Computed values

Within RPBE on rescaled rev-vdW-DF2 geometries, ferromagnetic Ni(111) with one Ni atom at a depth of 4.0 Å replaced by Zr (remark: the same calculation in rev-vdW-DF2 missed its lab check on pure metals) is found to have a substitution energy (Zr taken from solid Zr, Ni returned to ferromagnetic solid Ni) of -0.81 eV.

Within rev-vdW-DF2, a parallel-stacked CdCl2 (top)/SnSe2 (bottom) bilayer in the AbC AbC configuration (sites lettered from the bottom, anions in capitals, strained to a common lattice) (remark: not checked against measurements; sensitive to the choice of valence shells) is found to have an interlayer spacing between the facing atomic planes of 3.066 Å.

The B_Ga–Ca_Ga complex in hexagonal GaN (net spin 1 μB at charge 0 and 0 μB at charge -1) was studied in HSE06 (remark: such values missed their lab check), where its relaxation energy (charge 0, from the geometry of charge -1) equals 0.70 eV, its Huang Rhys factor (charge 0, from the geometry of charge -1) equals 19, its effective phonon energy (charge 0, along the 0/-1 configuration coordinate) equals 32 meV, its relaxation energy (charge -1, from the geometry of charge 0) equals 0.76 eV, its Huang Rhys factor (charge -1, from the geometry of charge 0) equals 21 and its effective phonon energy (charge -1, along the 0/-1 configuration coordinate) equals 33 meV.

Within rev-vdW-DF2, an ordered monolayer of the aminosilane C10H17NSi (O-H* + R-SiMe2(NMe2) → O-SiMe2R* + HNMe2, R = phenyl) on OH-terminated 4H-SiC(0001), one OH per outermost Si atom (2.44 molecules per nm², 1 per cell) (remark: not checked against measurements; on the hexagonally stacked one of this polytype's two terraces) is found to have a reaction energy per molecule (from the uncoated surface and the gas, negative if favourable) of -0.02 eV and a reaction energy per area (from the uncoated surface and the gas, negative if favourable) of 0.0 eV/nm².

Within HSE06//r2SCAN+rVV10, the reaction O(surface) + 2 HF(g) → 2 F(surface) + H2O(g) on rearranged form of bare β-Ga2O3(010), after replacing 10.2 O per nm² by 2 F each (1.37 nm² cell) (remark: not checked against measurements; a rebuilt layer, which a real surface needn't reach) is found to have a mean reaction energy (from 7.3 per nm² up to this coverage) of -0.57 eV.

an extra Rh atom in hydrogenated amorphous carbon (a-C:H) with 36% H (mean over cells' lowest sites) was studied in HSE06 on r2SCAN geometries (remark: not checked against measurements; the glass is a bond-switching model), where its transition level above valence band (+1/0) equals 0.28 eV and its transition level above valence band (0/-1) equals 2.40 eV.

Within HISS, a regular O atom (as a self-trapping site) near the interface of amorphous Al2O3 on amorphous InGa3Zn2O8 (1.9 Å into the amorphous Al2O3 from interface 2, at a site bonded to 2 Al) (remark: one site in one model; the same calculation in HSE06 missed its lab check) is found to have a transition level above valence band of amorphous InGa3Zn2O8 (+2/+1) of 1.36 eV and a transition level above valence band of amorphous InGa3Zn2O8 (+1/0) of 1.30 eV.

Within HSE06 on r2SCAN geometries, an O atom (bonded to 4 In at 2.16 to 2.38 Å) in In2O3 in the amorphous state (defect-free, quenched sample 6) (remark: such values missed their lab check; a learned potential made the glass) is found to have a quadrupole coupling C_Q of ¹⁷O of 2.91 MHz.

An F atom (bonded to Mo, and to 2 Zn of the surface) of intact adsorbed MoF6 on wurtzite ZnO(10-10) fluorinated to 11.9 F/nm² (coverage 0.75 per nm²) was studied in r2SCAN ΔSCF on r2SCAN+rVV10 geometries (remark: not checked against measurements; the surface is metastable, as it has a lower form; partly dissociated, with a bond stretched by over 18%; at best metastable, as a reacted form is lower; a bond of the surface opens), where its core-level F 1s binding-energy shift (relative to F bonded to Mo in gaseous MoF6) equals -0.90 eV, its initial-state part of the F 1s shift (relative to F bonded to Mo in gaseous MoF6) equals 0.33 eV and its final-state (screening) part of the F 1s shift (relative to F bonded to Mo in gaseous MoF6) equals -1.23 eV.

SiO2(101)-supported Sb_3 (α-cristobalite phase, 2.4 –OSiMe3 and 2.4 –OH per nm² of surface) (lowest form found, unreacted with the surface) was studied in rev-vdW-DF2 (remark: the same calculation in r2SCAN+rVV10 missed its lab check; may include a change of the surface itself; an atom lies within the surface), where its binding energy per atom against free atoms (positive if bound) equals 2.03 eV.

The S_Si–H_i complex in c-Si (in its lowest form at each charge) was studied in HSE06, where its transition level above valence band (+1/0) equals 1.10 eV, its pressure coefficient of the transition level's height above the valence band (+1/0) equals -6 meV/GPa and its pressure coefficient of the transition level's depth below the conduction band (+1/0) equals -11 meV/GPa.

Within DD-PBE0 on HSE06 geometries, the Ge_Si–Mg_Si complex in beta-Si3N4 (charge -1, spin 1/2, about Cs symmetry, nucleus: Ge with 4 N at 1.81 to 1.82 Å, part of the defect, 1.82 Å from the atom with the most spin) (remark: the isotropic part lacks core polarization) is found to have an isotropic ⁷³Ge hyperfine coupling a of 15.3 MHz and an axial ⁷³Ge hyperfine coupling b (A∥ = a + 2b) of 0.53 MHz.

ferroelectric orthorhombic (Pca2_1) Hf0.5Zr0.5O2(001) sandwiched between TaC(110) electrodes under short-circuit conditions (8 cation planes thick, ordered alloy, rock-salt TaC strained to fit the film, abrupt single-domain model, polarization counted from cubic fluorite, planes counted from the interface that the polarization points away from) was studied in r2SCAN+rVV10 (remark: not checked against measurements), where its density of states at the Fermi level in cation plane 1 equals 0.043 per eV per cation, its density of states at the Fermi level in cation plane 2 equals 0.0022 per eV per cation, its density of states at the Fermi level in cation plane 3 equals 0.00018 per eV per cation, its density of states at the Fermi level in cation plane 4 equals 2.3e-05 per eV per cation, its density of states at the Fermi level in cation plane 5 equals 4.1e-05 per eV per cation and its density of states at the Fermi level in cation plane 6 equals 0.00044 per eV per cation.

Within DD-r2SCAN, As_i in ZB GaAs (net spin 0 μB at charge +1 and 1 μB at charge 0, in a metastable form at charge 0) (remark: other motions may carry the capture; one vibration describes it poorly; from an extrapolated curve; such barriers missed their lab check, and real ones can be far lower) is found to have a Marcus capture barrier (hole capture at charge 0) of 0.04 eV.

Within RPBE ΔSCF on r2SCAN+rVV10 geometries, an O atom (bonded to C and Hf; accepting an H bond from N; one of 4 alike) of intact adsorbed Hf(OMe)4 on NH-terminated TiN(111) (1 ML of NH on the sites of the next N layer) (coverage 1.08 per nm²) (remark: its lab check passed, but had no case like this; an idealized termination; the hole is probably overscreened in this small cell) is found to have a core-level O 1s binding energy (from the Fermi level, calibrated to one measured line) of 530.59 eV.

Within r2SCAN on r2SCAN+rVV10 geometries, a surface Al atom (bonded to 3 Al, and to O, C and W of the adsorbate; 0.9 Å above the adsorbate-free surface's top heavy atom) beside reacted W(CO)6 (split into C6O5W (on Al) and O (on Al)) on bare Al(111) (coverage 0.91 per nm²) (remark: other products may be lower) is found to have a Bader charge of Al (ground state) of 1.64 e and a Bader charge of Al (with the core hole, counting its charge) of 0.96 e.

a free-standing (100) film of 6 cation layers cut from polar orthorhombic (Pca21) Hf0.5Zr0.5O2 (polar axis c, Hf and Zr in alternate planes, 1×2 cell, bare, doped with 2 Gd for Hf and 1 O vacancy per 51 Å² cell, dopants in the middle layers) was studied in r2SCAN+rVV10 (remark: not checked against measurements; the doped film is only metastable), where its mean change on doping in the bond vectors of cation layer 1 (counted from the face with the higher vacuum level before doping) equals 0.36 Å, its mean change on doping in the bond vectors of cation layer 2 (counted from the face with the higher vacuum level before doping) equals 0.42 Å, its mean change on doping in the bond vectors of cation layer 3 (counted from the face with the higher vacuum level before doping) equals 0.38 Å, its mean change on doping in the bond vectors of cation layer 4 (counted from the face with the higher vacuum level before doping) equals 0.13 Å, its mean change on doping in the bond vectors of cation layer 5 (counted from the face with the higher vacuum level before doping) equals 0.04 Å and its mean change on doping in the bond vectors of cation layer 6 (counted from the face with the higher vacuum level before doping) equals 0.01 Å.

A surface Zr atom (bonded to 6 O, and to Cl of the adsorbate; 1.7 Å below the adsorbate-free surface's top heavy atom; one of 2 alike) beside intact adsorbed Si2Cl6 on monoclinic ZrO2(-111) hydroxylated to 4.5 bridged OH groups/nm² (coverage 0.75 per nm²) was studied in r2SCAN on r2SCAN+rVV10 geometries (remark: partly dissociated, with a bond stretched by over 18%; a bond of the surface opens), where its Bader charge of Zr (ground state) equals 2.62 e and its Bader charge of Zr (with the core hole, counting its charge) equals 2.66 e.

Within ωB97M-V//ωB97X-D3(BJ), gaseous Sc(NMe2)3 (name: tris(dimethylamido)scandium) is found to have a Sc 4s share of the extra electron's orbital in the relaxed anion of 36 %, a Sc 3d share of the extra electron's orbital in the relaxed anion of 30 %, a share of the extra electron's orbital in the relaxed anion that lies outside the free atoms' occupied shells of 28 % and a root-mean-square radius of the extra electron's orbital in the relaxed anion of 2.6 Å.

An O atom (bonded to 1 Ga and 3 Zn; 2.94 Å from the defect) at interstitial H (charge -1; as H on metal; nearest metals Zn at 1.6 Å, Zn at 1.7 Å, Zn at 2.9 Å, Zn at 3.1 Å and Ga at 3.2 Å) in a-GaZnO (Ga:Zn = 1:2) was studied in r2SCAN (remark: not checked against measurements; a learned potential made the glass; usually not the lowest form at this charge; without the cell's charged background, about 0.2 eV higher per unit of positive charge; with the core hole its sign may differ), where its initial-state O 1s binding-energy shift (relative to its element's mean in the defect-free film) equals -0.10 eV and its initial-state O 1s binding-energy shift (relative to the same atom without the defect) equals -0.21 eV.

The S_O–v_O complex in monoclinic HfO2 (P21/c, monoclinic) (on the O site with 3 Hf neighbours at a mean 2.08 Å and the O site with 3 Hf neighbours at a mean 2.08 Å, net spin 1 μB at charge -1 and 0 μB at charge -2) was studied in DD-r2SCAN (remark: it has rearranged away from the named sites; one charge is never the lowest (negative U)), where its mass-weighted displacement ΔQ between the charge states (-1/-2) equals 3.18 amu^½ Å and its largest displacement of an atom between the charge states (-1/-2) equals 0.13 Å.

Within HSE06 ΔSCF on r2SCAN+rVV10 geometries, a surface Ge atom (bonded to H and 2 Ge, and to F of the adsorbate; level with the adsorbate-free surface's top heavy atom; one of 2 alike) beside reacted ClF3 (split into ClF (on H) and 2 × F (on Ge)) on H-terminated Ge(100)-(2×1) (one H per dimer atom) (coverage 0.78 per nm²) (remark: a 3p hole stands in for the 3d one; other products may be lower) is found to have a core-level Ge 3d5/2 binding energy (from the vacuum level of the adsorbate-free surface, calibrated to one measured line) of 34.78 eV and a core-level Ge 3d5/2 binding-energy shift (relative to the substrate's own line) of 1.07 eV.

antipolar orthorhombic (Pbca) HfO2 co-doped with 9.38 cat.% La and 9.38 cat.% P (stress-free, one quasi-random Hf26La3P3O64 cell) was studied in LDA (remark: not checked against measurements), where its energy relative to the monoclinic phase equals 47.7 meV per formula unit.

Within HSE06 ΔSCF on r2SCAN+rVV10 geometries, a C atom (in C8H18N2W; bonded to 3 H and C; one of 6 alike) of the adsorbed product of the step O-H* + O-W(NtBu)2(NMe2)* → (O)2W(NtBu)2* + HNMe2 (earlier: W(NtBu)2(NMe2)2 binds at O-H and loses NMe2 as HNMe2) on amorphous InGaZnO4 with 6.9 OH groups/nm² (coverage 0.86 per nm²) (remark: its lab check passed, but had no case like this; one small patch, and a learned potential made the glass; the surface is metastable, as it has a lower form; the product may have lower forms) is found to have a core-level C 1s binding energy (from the vacuum level of the adsorbate-free surface, calibrated to one measured line) of 289.75 eV.

the aqueous cleavage of the Si-O bond of Si(OH)2-O in the ring Si(OH)2O(SiH2O)4 (a cluster model of SiO2) by HO2⁻ (keeping its O-O bond) (3 further explicit waters, etchant at 1 mol/L, associative path) was studied in ωB97M-V/SMD//B3LYP-D4 (remark: this method missed its lab check), where its Gibbs energy of the reactant complex relative to the separated reactants (25 °C) equals -20.7 kJ/mol, its Gibbs energy of the first transition state relative to the separated reactants (Si-O forms, 25 °C) equals 19.4 kJ/mol, its Gibbs energy of the intermediate relative to the separated reactants (adduct, 25 °C) equals -12.1 kJ/mol, its Gibbs energy of the second transition state relative to the separated reactants (Si-O breaks, 25 °C) equals 34.4 kJ/mol and its Gibbs energy of the product complex relative to the separated reactants (25 °C) equals 0.3 kJ/mol.

Mo on Al's site near the interface of amorphous Al2O3 on monolayer MoS2 (2.0 Å into the amorphous Al2O3 from interface 1, at a site bonded to 4 O) was studied in TASK (remark: one site in one model; the glass itself may hold the carrier; includes a wider rearrangement of the stack; the defect moves or rebonds away from this site; not converged with the cell's size; an unsure charge correction; the same calculation in HSE06 missed its lab check), where its transition level above valence band of monolayer MoS2 (+3/+2) equals 0.41 eV.

Within r2SCAN with a full core hole, an O atom (neighbours In at 2.14 Å (which has 5 O), In at 2.15 Å (4 O), In at 2.16 Å (4 O); 1.53 Å from the defect) at an O vacancy (charge +2; the missing O was bonded to 4 In; nearest metals In at 1.7 Å, In at 2.5 Å, In at 2.7 Å, In at 2.7 Å and Zn at 3.5 Å) in a-InZnO (In:Zn = 1:1) (remark: such values missed their lab check; a learned potential made the glass; the structure isn't a minimum in HSE06) is found to have a shift of the onset of the O K-edge absorption (relative to the same atom without the defect) of 0.02 eV and a shift of the centroid of the O K-edge absorption (relative to the same atom without the defect) of -0.10 eV.

Within PBEsol on HSE06 geometries, the Ge_Y–O_i complex in cubic Y2O3 (charge +2, spin 1/2, on the Y site with 6 O at a mean 2.28 Å, about C1 symmetry, nucleus: O with 1 O at 1.44 Å, 1 Ge at 1.92 Å and 2 Y at 2.54 to 2.68 Å, part of the defect, 2.58 Å from the atom with the most spin) is found to have an isotropic ¹⁷O hyperfine coupling a of -11.1 MHz, an axial ¹⁷O hyperfine coupling b (A∥ = a + 2b) of -22.6 MHz, a quadrupole coupling eQVzz/h of ¹⁷O of -15.6 MHz and a net spin on the atom (in its Voronoi cell) of 0.128 electrons.

Within DD-RSH-CAM, H_P in gallium aluminum phosphide (Ga3AlP4) (P-43m, cubic) (an ordered alloy) is found to have a transition level above valence band (+2/0) of 0.90 eV and a transition level below conduction band (+2/0) of 1.48 eV.

the decomposition of surface-bound Ru(CH2CHCHCH2)(CO)3 to surface-bound Ru(CH2CHCHCH)(CO)3 and H on Ru(0001) with 1.9 coadsorbed CH2CHCHCH2 per nm² (1.59 nm² cell) was studied in rev-vdW-DF2, where its C-H distance in the transition state (breaking bond) equals 1.56 Å, its magnitude of the transition state's imaginary frequency (rigid slab) equals 818 cm-1, its net Bader charge on the adsorbate in the transition state equals -1.51 e and its zero-point correction to the forward barrier equals -0.14 eV.

Ge–Ge bond scission by HF2⁻ in water for the germanium model cluster Ge(GeH3)(OH)F–GeH3 (3 further explicit waters, etchant at 1 mol/L, associative path) was studied in ωB97M-V/SMD//B3LYP-D4 (remark: this method missed its lab check), where its electronic energy of the reactant complex relative to the separated reactants equals -38.3 kJ/mol, its electronic energy of the first intermediate relative to the separated reactants (adduct) equals -48.0 kJ/mol, its electronic energy of the second intermediate relative to the separated reactants (with the bond broken and a new group on the center) equals 55.9 kJ/mol, its electronic energy of the third transition state relative to the separated reactants (H transfer) equals 67.8 kJ/mol and its electronic energy of the product complex relative to the separated reactants equals -68.8 kJ/mol.

Within ωB97M-V/C-PCM//B3LYP-D4, Si–H bond breaking in the silicon cluster model Si(SiH3)F2–H by the OH⁻ anion and N(CH3)4⁺ cation in aqueous solution (3 further explicit waters, etchant at 1 mol/L, its parts already together, associative path) (remark: this method missed its lab check; no saddle was found, so a constrained structure stands in for it; in ωB97M-V/SMD it lies below a neighboring minimum, so is no barrier from that side) is found to have a Gibbs energy of the second transition state relative to the separated reactants (Si-H breaks, 25 °C) of -3.6 kJ/mol.